Simulation summary

[HSE06 hybrid DFT] tetragonal SrHfO3 (space group #140), Ta_Hf center, 25% Ta doping: computed E_gap (HOMO-LUMO) = 0.000 eV
[GAM] Cd4Hg3S5Se2 (space group #8): computed E_gap (HOMO-LUMO) = 0.000 eV